* gaseous SiMe2(NHSiMe3), name: dimethyl(trimethylsilylamido)silicon: ωB97M-V//ωB97X-D3(BJ) hole-orbital RMS radius (vertical ionisation) 1.8 Å
* amorphous InGaZnO4, O atom (bonded to 1 Ga and 2 Zn; 2.82 Å from the defect) at an O vacancy (charge 0; the missing O was bonded to 1 In, 1 Ga and 1 Zn; nearest metals In at 1.4 Å, Ga at 1.6 Å, Zn at 2.3 Å, Zn at 2.8 Å and Zn at 3.0 Å): r²SCAN (remark: not checked against measurements; a learned potential made the glass; with the core hole its sign may differ) O 1s BE shift (initial state only) vs. mean O BE of the defect-free film 0.07 eV, ΔEB(O 1s, initial state) with respect to the same site in the defect-free cell 0.06 eV
* reactant complex of the gas-phase oxidative addition CuCp + Si2H6 → Cu(SiH3)2Cp, spin-zero state: PBE0-D3(BJ)//ωB97X-D3(BJ) (remark: not checked against measurements) ΔH_298 with respect to the isolated reactants -123.4 kJ mol⁻¹
* cubic GaP, phosphorus monovacancy (V_P), defects of charge +1, ignoring scattering from mobile carriers: r2SCAN + T-matrix and Boltzmann transport (remark: this method missed its lab check on dopants that give free carriers; the defect's scattering is probably a little low; rough, as it's largely extrapolated to long waves; a lower structure may have been missed; this charge state may not be the stable one; rough, as an atom is too loosely held to be harmonic) phonon thermal conductivity at 300 K and a defect density of 1 × 10²¹ cm⁻³ 5.94 W/m-K